Calculated properties

The (101) surface of Pt4Au in I4/m (10.0 Å film) was studied in optPBE-vdW, where its workfunction equals 5.4 eV.
Within vdW-DF2, a (11$\bar{2}$0) slab of Ti$_2$Ru$_4$PtAl$_3$ in #160 (6.4 Å thick) is found to have a workfunction of 4.9 eV.
A (1 0 0) slab of CaAu$_2$Si$_2$ in #139 (10.8 Å thick) was studied in r2SCAN+SOC, where its workfunction equals 4.3 eV.
A (0 1 0) slab of AgCuAu$_2$Sn$_2$ in #67 (6.6 Å thick) was studied in r2SCAN+D3(BJ)+SOC, where its workfunction equals 4.5 eV.
A (1 0 0) slab of CrCo$_5$ in #12 (14.7 Å thick) was studied in GGA-PBEsol (remark: doubtful), where its workfunction equals 4.7 eV.
As substituting for Se (site 1 of 2) in a sheet of ReSeTe (1 in 12) was studied in HSE06 hybrid DFT (remark: doubtful: the k-mesh, or the interpolation on it, may be too coarse), where its workfunction equals 4.9 eV.
A (1 0 0) slab of AlBiO$_4$ in #65 (13.0 Å thick) was studied in rev-vdW-DF2, where its workfunction equals 7.3 eV.
Within r2SCAN meta-GGA, the (100) surface of YSc4AlN6 in C2/m (4.7 Å film) is found to have a workfunction of 3.0 eV.
A (11$\bar{2}$0) slab of BaPdCuSi in #160 (6.3 Å thick) was studied in r2SCAN meta-GGA, where its workfunction equals 2.8 eV.
A (3 1 1) slab of ordered Ba$_{0.5}$Sr$_{0.5}$ in #227 (11.5 Å thick) was studied in r2SCAN+SOC, where its workfunction equals 2.4 eV.
A (1 0 0) slab of Ni$_2$AuIn$_2$ in #127 (3.4 Å thick) was studied in vdW-DF3-opt2, where its workfunction equals 4.4 eV.
Within r2SCAN meta-GGA, a (0 0 1) slab of FeCo$_2$Al$_8$ in #71 (10.6 Å thick) (remark: not the ground state; doubtful) is found to have a workfunction of 4.5 eV.